When Zn substituting for Cu in Hf2CuAs4 in P-4m2 (1 in 4) is calculated with DFT (PBEsol), the density of states within about 0.4 eV of the Fermi level is 0.239 states/eV per atom.
When a neutral Ga-on-Sb antisite in Ca4GaSb in P4/mmm (24-atom cell) is calculated with DFT-LDA, the density of states within about 0.4 eV of the Fermi level is 0.667 states/eV per atom.
We ran r2SCAN meta-GGA on Mn2Pd9Ag in No. 123 and found that its density of states within about 0.4 eV of the Fermi level is 0.732 states/eV per atom, its spin polarisation near the Fermi level is -21.20 % and its largest spin moment on one atom is 4.279 μB.
When neutral H_i in Li2WF6 in No. 162 (cell size N_atoms = 27) is calculated with DFT (PBEsol) (remark: doubtful: the average over energy may be far from the value at the Fermi level itself, and can even change the other way), the density of states within about 0.4 eV of the Fermi level is 0.868 states/eV per atom.
We ran HSEsol on I_S (site 2 of 3) in V5S8 in No. 12 (1/16 substitution) (remark: doubtful: the cell isn't fully relaxed) and found that its density of states within about 0.4 eV of the Fermi level is 0.040 states/eV per atom, its spin polarisation near the Fermi level is 91.44 %, its net spin moment of the cell is 19 μB and its largest spin moment on one atom is 1.972 μB.
When CaCu2Sb2O4Se2 in No. 2 is calculated with r2SCAN meta-GGA, the density of states within about 0.4 eV of the Fermi level is 0.343 states/eV per atom.
When neutral V_Co (13-fold site) in Ti5Co6Cu in No. 12 (cell size N_atoms = 24) is calculated with DFT (PBEsol), the density of states within about 0.4 eV of the Fermi level is 0.857 states/eV per atom.
When Pb_In in L12 Pt3In in No. 221 (12.5% Pb substitution) is calculated with DFT (PBEsol), the density of states within about 0.4 eV of the Fermi level is 0.658 states/eV per atom.
We ran r2SCAN meta-GGA on W5MoNi2 in No. 115 and found that its density of states within about 0.4 eV of the Fermi level is 1.009 states/eV per atom, its shear modulus (Hill average) is 133.0 GPa, its Young's modulus (Hill average) is 346.2 GPa, its elastic constant C11 is 573.7 GPa, its elastic constant C12 is 147.3 GPa and its elastic constant C13 is 150.1 GPa.
We ran HSE06 hybrid DFT on Fe4CoAl2 in R-3m and found that its density of states within about 0.4 eV of the Fermi level is 0.414 states/eV per atom, its spin polarisation near the Fermi level is -42.77 % and its largest spin moment on one atom is 2.949 μB.
When neutral V_Ta in Ti3TaN in No. 221 (cell size N_atoms = 40) is calculated with GAM, the density of states within about 0.4 eV of the Fermi level is 0.764 states/eV per atom.
When MoNiCuAl in No. 99 is calculated with TPSS, the density of states within about 0.4 eV of the Fermi level is 0.558 states/eV per atom.